Calculated properties

PBEsol run on Pb5S4Se2Sn (P1, triclinic), Au replacing Pb (AuPb) (site 5 of 5), substituted fraction x = 1/15 finished: length of lattice vector a = 4.147 Å, cell length b = 8.369 Å, lattice parameter c = 9.433 Å, average nearest-neighbor distance at the 6-coordinate dopant site = 2.868 Å, relative change in volume per atom = -1.548 %
r2SCAN run on orthorhombic perovskite HfO3Sr (Pnma, orthorhombic), Ta replacing Hf (TaHf), substituted fraction x = 1/8 finished: length of lattice vector a = 5.775 Å, cell length b = 8.163 Å, lattice parameter c = 5.760 Å, average nearest-neighbor distance at the 6-coordinate dopant site = 2.030 Å, relative change in volume per atom = -0.547 %
PBEsol run on Al2O7Si2 (C2/c, monoclinic) finished: length of lattice vector a = 6.928 Å, cell length b = 7.682 Å, lattice parameter c = 9.426 Å, crystal density = 3.161 g/cm3, mean NN distance = 1.651 Å, conventional-cell β = 111.5 °; vs experiment: Al2O7Si2 (metakaolinite): density 2.6 g/cm³ (298 K)
PBEsol run on AlAs4Ga4Sb (P1, triclinic) finished: length of lattice vector a = 4.075 Å, cell length b = 5.741 Å, lattice parameter c = 10.77 Å
r2SCAN run on ordered Mg0.875Zn0.125O (Cmmm, orthorhombic) finished: length of lattice vector a = 5.957 Å, cell length b = 8.428 Å, lattice parameter c = 5.957 Å
PBEsol run on ordered Ge1.5Si1.5N4 (P-6, hexagonal), In replacing Ge (InGe), substituted fraction x = 1/6 finished: length of lattice vector a = 7.914 Å, lattice parameter c = 3.023 Å, average nearest-neighbor distance at the 4-coordinate dopant site = 2.033 Å, relative change in volume per atom = 3.394 %
PBE run on Al6MoNb (P4/mmm, tetragonal), Ge replacing Al (GeAl) (next to 8 Al and 4 Mo), substituted fraction x = 1/24 finished: length of lattice vector a = 3.839 Å, lattice parameter c = 8.491 Å, average nearest-neighbor distance at the 12-coordinate dopant site = 2.766 Å, relative change in volume per atom = 0.411 %
PBEsol run on Cs2HfCl6 (Fm-3m) finished: length of lattice vector a = 10.33 Å, crystal density = 3.955 g/cm3, mean NN distance = 2.710 Å, minimum interatomic distance = 2.439 Å; vs experiment: a = 10.395 Å (K2PtCl6 type), density 3.9 g/cm³ (single crystal)
PBE run on HfPdBi (I4mm) finished: length of lattice vector a = 3.378 Å, lattice parameter c = 11.72 Å
r2SCAN run on ordered In0.75Al0.25N (Pm, monoclinic) finished: length of lattice vector a = 5.556 Å, cell length b = 3.418 Å, lattice parameter c = 5.973 Å
r2SCAN run on Pd4Pt2Si3 (Amm2, orthorhombic) finished: length of lattice vector a = 3.614 Å, cell length b = 11.18 Å, lattice parameter c = 6.398 Å
PBE+D3(BJ) run on tetragonal OSn finished: length of lattice vector a = 3.844 Å, lattice parameter c = 4.742 Å, crystal density = 6.384 g/cm3, mean NN distance = 2.245 Å, mean layer spacing = 4.742 Å; vs experiment: a = 3.796 Å (litharge type (B10)), density 6.446 g/cm³ (tetragonal)
PBE run on BiLa4Sb3 (Pm-3m, cubic), Te replacing Bi (TeBi), substituted fraction x = 1/4 finished: length of lattice vector a = 6.566 Å, average nearest-neighbor distance at the 6-coordinate dopant site = 3.297 Å, relative change in volume per atom = -0.271 %
rev-vdW-DF2 run on ordered WS0.5Se1.5 (P3m1, trigonal), Fe replacing W (FeW) (next to 6 Se), with 25% iron finished: length of lattice vector a = 3.263 Å, lattice parameter c = 12.72 Å, average nearest-neighbor distance at the 6-coordinate dopant site = 2.395 Å, relative change in volume per atom = -1.829 %
PBEsol run on GeNiPtSi (Pmn21, orthorhombic), Pb replacing Pt (PbPt), substituted fraction x = 1/8 finished: length of lattice vector a = 3.520 Å, cell length b = 5.652 Å, lattice parameter c = 5.855 Å, average nearest-neighbor distance at the 10-coordinate dopant site = 2.804 Å, relative change in volume per atom = 3.441 %
PBEsol run on bcc Fe (Im-3m, cubic), substitutional Ni impurity (NiFe), substituted fraction x = 1/32 finished: length of lattice vector a = 2.789 Å, average nearest-neighbor distance at the 8-coordinate dopant site = 2.427 Å, relative change in volume per atom = 0.372 %
PBE run on HfO4Si (F-43m, cubic) finished: length of lattice vector a = 8.244 Å, crystal density = 3.207 g/cm3, mean NN distance = 1.684 Å, minimum interatomic distance = 1.633 Å; vs experiment: HfO4Si (hafnon (zircon type), I41/amd): density 6.97 g/cm³
PBE run on MoSe4Ta, two-dimensional (2D) nanosheet finished: length of lattice vector a = 3.405 Å, cell length b = 5.908 Å, height difference Δz between the highest and lowest atoms = 3.349 Å
PBEsol run on chalcopyrite CdGeAs2 (I-42d) finished: length of lattice vector a = 5.940 Å, lattice parameter c = 11.33 Å, crystal density = 5.564 g/cm3, mean NN distance = 2.494 Å, average nearest-neighbor distance around Cd (CN = 4) = 2.620 Å; vs experiment: a = 5.943, c = 11.217 Å (chalcopyrite, 298 K), density 5.61 g/cm³ (298 K, pycnometry)
PBE run on ordered Sc0.5Al0.5N (R-3m, rhombohedral), Ge replacing Al (GeAl), substituted fraction x = 1/7 finished: length of lattice vector a = 3.053 Å, lattice parameter c = 14.91 Å, average nearest-neighbor distance at the 6-coordinate dopant site = 2.083 Å, relative change in volume per atom = 0.308 %
PBEsol run on CdPbSSe (R3m, rhombohedral) finished: length of lattice vector a = 4.076 Å, lattice parameter c = 19.92 Å
PBE+D3(BJ) run on NbSe2Te2W (P-6m2, hexagonal), Ta replacing W (TaW), substituted fraction x = 1/4 finished: length of lattice vector a = 3.467 Å, lattice parameter c = 13.01 Å, average nearest-neighbor distance at the 6-coordinate dopant site = 2.773 Å, relative change in volume per atom = 1.053 %
r2SCAN run on MgO6V2 (Amm2, orthorhombic) finished: length of lattice vector a = 5.133 Å, cell length b = 5.422 Å, lattice parameter c = 9.584 Å
PBEsol run on In3Ni2 (P-3m1, trigonal), Pb replacing In (PbIn) (11-fold site), substituted fraction x = 1/18 finished: length of lattice vector a = 4.364 Å, lattice parameter c = 5.296 Å, average nearest-neighbor distance at the 11-coordinate dopant site = 2.938 Å, relative change in volume per atom = 0.776 %